Task: estimate the optB88-vdW//rev-vdW-DF2 result for *Ti(NH)F4 → *Ti(NH)F3 + *F on the N/Ti-terminated TiN(100) facet (remark: this method puts whole depositions too far uphill).
Answer: reaction energy (each species adsorbed separately) -0.02 eV

Task: estimate the transition-state theory on HSE06-D3(BJ)//r2SCAN+rVV10 result for HfCl4 adsorbed on a full inhibitor layer of butanal (bound by butanal + H* → C4H9O*; 3.0 per nm²), less one molecule per cell, on hydroxylated ZrO2(-111) in the monoclinic phase, with 4.5 bridging OH/nm² (1.33 nm² of surface per supercell) (remark: not checked against measurements; with estimated vibrations).
Answer: Arrhenius activation energy of molecular desorption (250 °C) 3.23 eV, log10 of the rate constant of molecular desorption in s⁻¹ (150 °C) -21.2, log10 of the rate constant of molecular desorption in s⁻¹ (250 °C) -13.8 and log10 of the rate constant of molecular desorption in s⁻¹ (350 °C) -8.9

Task: estimate the rev-vdW-DF2//r2SCAN+rVV10 result for hexafluoroacetylacetone (enol) adsorbed on bare Ge(100), with buckled dimers (p(2×2)) (undissociated, 0.78 molecules/nm²) (remark: the same calculation in r2SCAN+rVV10 missed its lab check).
Answer: adsorption energy (negative if bound) -1.43 eV

Task: estimate the ωB97X-D3(BJ) result for the gas-phase protonolysis TS for In(CH3)3 + HI → In(CH3)2I + CH4 (reaction path with spin multiplicity 1).
Answer: H-C distance (forming bond) 1.72 Å and H-C Mayer bond order (forming bond) 0.19